Compound, Space group, System, Theory, Remark, Formation energy for E_F in the middle of the band gap [eV], Equilibrium charge state for a mid-gap Fermi level [e]
MgZnO2, Pmc2_1, "F substitutional on O, ordered alloy, 2a site coordinated by 2 Mg and 2 Zn at an average distance of 1.98 Å, chemical potentials set to those of the pure elements", r2SCAN with HSE06 band edges, not checked against measurements, -1.42, 1